compound	space group	system	functional	calculated VBM–CBM gap [eV]
Hf-Fe-Ir compound Hf3FeIr2	P4/mmm	+1.2% biaxial strain parallel to (001)	DFT-r2SCAN	0.00